compound & symmetry & system & functional & remark & result \\
\hline
Ca$_{6}$FeN$_{5}$ & P6$_{3}$/mcm & neutral F$_{i}$ defect, 24 atoms per supercell, pure elements as reference & r2SCAN+rVV10 & - & ΔE$_{f}$ -4.5 eV \\
TiOs$_{2}$Si & Fm-3m & - & MS-PBEl & doubtful: the gap is so narrow that the bands may be crossed or inverted & theoretical band gap 0.1 eV \\
ZnS & P3m1 & Sn substituting for S (site 8 of 8), 1 in 24 & r2SCAN+D3(BJ) & doubtful: it includes the strain energy of another functional's geometry & ΔE$_{sub}$ 5.1 eV \\
BaH2TeO2F4 & Pmn21 & Al substituting for Te, 1 in 4 & r2SCAN+D3(BJ) & doubtful: it includes the strain energy of another functional's geometry & ΔE$_{sub}$ -3.8 eV \\
Ta$_{2}$Mn(001) surface & I4/mmm & thickness t = 9.7 Å & GGA-PBEsol & - & E$_{surf}$ 3.4 J m⁻² \\
Ga$_{8}$As$_{3}$Sb$_{5}$ & P1 & - & N12 & - & average DOS within approximately ±0.4 eV of the Fermi level 0.050 states/eV per atom \\
InGaB2As4 & P1 & (010) surface, 9.2 Å film & GGA-PBEsol & - & E$_{surf}$ 0.6 J m⁻² \\
In$_{3}$N$_{2}$P & R3 & neutral N$_{P}$ defect (site 2 of 2), supercell of 24 atoms & CAM-B3LYP & - & theoretical widest gap in the density of states around E$_{F}$ 2.611 eV; theoretical energy separation between the highest filled and lowest empty states 2.611 eV \\
BeInAlSe$_{4}$ & I-4 & neutral Al$_{Be}$ defect, 56 atoms per supercell, pure elements as reference & GGA-PBEsol & doubtful & ΔE$_{f}$ 0.5 eV \\
CaInAlS$_{4}$ & Cmcm & neutral Ca$_{In}$ defect, supercell of 28 atoms & r2SCAN meta-GGA & - & mean radial displacement of the defect's first coordination shell (positive outward) 0.138 Å; maximum host-atom displacement Δr$_{max}$ 0.799 Å \\
NbCl$_{3}$I & C2/m & Se$_{Cl}$ defect (2-fold site), substitution level 1/18 & LC-ωPBE & doubtful & theoretical widest gap in the density of states around E$_{F}$ 5.878 eV \\
Ba$_{2}$CuZnO$_{4}$ & P4/mmm & neutral H$_{i}$ defect, supercell of 32 atoms & HSE06 hybrid DFT & - & average DOS within approximately ±0.4 eV of the Fermi level 0.090 states/eV per atom \\
PuOs$_{2}$Si$_{2}$ & I4/mmm & - & HSE03 & - & net magnetic moment μ 1.0 Bohr magnetons per atom \\
ZrTa5C6 & P2/m & - & MVS & - & average DOS within approximately ±0.4 eV of the Fermi level 0.274 states/eV per atom \\
CrAl(110) surface & Imma & thickness t = 11.0 Å & MACE-MPA-0 (machine-learned potential) & - & E$_{surf}$ 2.0 J m⁻² \\
RaSb$_{2}$O$_{6}$ & P-31m & - & rMS-RPBEl & - & m$_{e}$* 0.40 m_0 \\
YTlGeBr$_{6}$(11-20) surface & P312 & thickness t = 10.8 Å & r2SCAN meta-GGA & - & E$_{surf}$ 0.2 J m⁻² \\
Ru$_{6}$GaGe & P-6m2 & - & LAK & doubtful: the average over energy may be far from the value at the Fermi level itself, and can even change the other way & average DOS within approximately ±0.4 eV of the Fermi level 1.304 states/eV per atom \\
NiCuSn$_{2}$ & P-3m1 & Pb$_{Sn}$ defect, substitution level 1/18 & r2SCAN meta-GGA & - & ΔE$_{sub}$ 0.5 eV \\
CaScTiPt$_{2}$(100) surface & I-4m2 & thickness t = 8.7 Å & GGA-PBEsol & - & average DOS within approximately ±0.2 eV of the Fermi level 1.157 states/eV per atom \\
CaNi$_{5}$Al$_{7}$ & C2 & Ga$_{Al}$ defect (next to 6 Al and 4 Ni), substitution level 1/14 & HSE06 hybrid DFT & - & average DOS within approximately ±0.4 eV of the Fermi level 0.330 states/eV per atom \\
YMo$_{2}$Si$_{2}$C & P4/mmm & Ga$_{Si}$ defect, substitution level 1/16 & SG4 & doubtful: it includes the strain energy of another functional's geometry & ΔE$_{sub}$ 0.5 eV \\
In5Al3Sb8 & Amm2 & Ge substituting for Sb (site 4 of 6), 1 in 16 & DFT-LDA & - & ΔE$_{sub}$ 0.8 eV \\
CrMoFe & Cmmm & - & SCAN+rVV10 & doubtful: it includes the strain energy of another functional's geometry & formation energy per atom 0.2 eV per atom \\